ordered Cd0.25Zn0.75Te [Cm, #8], (010) surface plane, 8.7 Å thick layer | GGA-PBEsol | surface energy 0.29 J/m²
Sc5NiAg4 [P4/mmm, #123], (110) surface plane, 6.9 Å thick layer | PET-OMat-S (machine-learned potential) | surface energy 1.04 J/m²
Mg8Bi [I4/mmm, #139], (100) surface plane, 4.9 Å thick layer | HSE (remark: doubtful: it includes the strain energy of another functional's geometry) | surface energy 0.76 J/m²
Ca2BiAs [P4/mmm, #123], (110) surface plane, 5.0 Å thick layer | PET-OMat-S (machine-learned potential) | surface energy 0.39 J/m²
GeTe [P4/m, #83], (100) surface plane, 11.1 Å thick layer | GGA-PBEsol | surface energy 0.13 J/m²
Ta3Ag2 [I4/mmm, #139], (110) surface plane, 9.5 Å thick layer | GGA-PBEsol | surface energy 2.07 J/m²
Sr2Ag2In [C2/c], (010) surface, 9.1 Å film | mBEEF (remark: doubtful: it includes the strain energy of another functional's geometry) | surface energy 0.66 J/m²
BaPtPdAl2 [Cmme, #67], (110) surface plane, 4.5 Å thick layer | MACE-MPA-0 (machine-learned potential) | surface energy 0.70 J/m²
YNbIr2Sb2 [Pmn2_1, #31], (100) surface plane, 8.9 Å thick layer | HSE (remark: doubtful: it includes the strain energy of another functional's geometry) | surface energy 1.67 J/m²
B3NPAs [Cm, #8], (010) surface plane, 5.9 Å thick layer | GGA-PBEsol | surface energy 0.30 J/m²
Pt7Cu4 [P-1, #2], (010) surface plane, 4.6 Å thick layer | HSE (remark: doubtful: it includes the strain energy of another functional's geometry) | surface energy 2.00 J/m²
BaTiO3 [C2/c, #15], (001) surface plane, 11.9 Å thick layer | SevenNet-0 (machine-learned potential) | surface energy 0.53 J/m²
BaPtAl2 [Cmcm, #63], (001) surface plane, 3.7 Å thick layer | r2SCAN+SOC | surface energy 1.08 J/m²
NbNiAs [Pnma, #62], (001) surface plane, 3.6 Å thick layer | GGA-PBEsol | surface energy 1.90 J/m²
ordered Ge0.5Si0.5O2 [Pc, #7], (010) surface plane, 7.1 Å thick layer | GGA-PBEsol | surface energy 1.52 J/m²
MgRh2Ni [I-4m2], (100) surface, 7.5 Å film | HSE (remark: doubtful: it includes the strain energy of another functional's geometry) | surface energy 1.85 J/m²
Ca3Au4Ge2 [C2/m, #12], (001) surface plane, 15.9 Å thick layer | PET-OMAD-S (machine-learned potential) | surface energy 0.58 J/m²
Mg2Nb2O7 [C2/m, #12], (110) surface plane, 10.4 Å thick layer | HSE | surface energy 0.63 J/m²
LaCo2SiP [I4mm], (100) surface, 7.9 Å film | r²SCAN (remark: doubtful) | surface energy 1.51 J/m²
Sr2CrN3 [P-1, #2], (001) surface plane, 18.1 Å thick layer | DFT-LDA (remark: doubtful: it includes the strain energy of another functional's geometry) | surface energy 1.03 J/m²
Ti5MoCu2 [I4/mmm, #139], (100) surface plane, 6.7 Å thick layer | EAM (force field) | surface energy 1.56 J/m²
Pd2CuIn [I4/mmm, #139], (100) surface plane, 6.1 Å thick layer | PET-OMat-S (machine-learned potential) | surface energy 1.22 J/m²
Au6AgIn2 [P4_2/mnm, #136], (100) surface plane, 4.4 Å thick layer | vdW-DF-cx (remark: doubtful: it includes the strain energy of another functional's geometry) | surface energy 1.38 J/m²
BiAlO3 [Pcca, #54], (001) surface plane, 9.8 Å thick layer | SOGGA (remark: doubtful: it includes the strain energy of another functional's geometry) | surface energy 1.56 J/m²
TaB2 [I4_1/amd, #141], (100) surface plane, 6.4 Å thick layer | HISS (remark: doubtful: it includes the strain energy of another functional's geometry) | surface energy 2.72 J/m²
MgGeN2 [I-42d, #122], (110) surface plane, 6.6 Å thick layer | revTPSS (remark: doubtful: it includes the strain energy of another functional's geometry) | surface energy 1.82 J/m²
Mg5Zr4 [I4/mmm], (101) surface, 7.6 Å film | SevenNet-l3i5 (machine-learned potential) | surface energy 1.00 J/m²
Mg3Y2Au4 [P-3m1, #164], (10-10) surface plane, 12.3 Å thick layer | GGA-PBEsol (remark: doubtful: the cell's symmetry or starting geometry may have kept it from a lower structure) | surface energy 1.20 J/m²
La3Ga3Ge [Imm2, #44], (010) surface plane, 6.6 Å thick layer | HSE (remark: doubtful: it includes the strain energy of another functional's geometry) | surface energy 1.22 J/m²
HfZr2 [P6/mmm], (10-10) surface, 12.9 Å film | HISS (remark: doubtful: it includes the strain energy of another functional's geometry) | surface energy 2.28 J/m²
Sc5AsTe5 [C2/m, #12], (100) surface plane, 12.0 Å thick layer | GGA-PBEsol | surface energy 1.03 J/m²
Dy2O2S [P-3m1, #164], (11-20) surface plane, 3.8 Å thick layer | MACE-MPA-0 (machine-learned potential) | surface energy 1.07 J/m²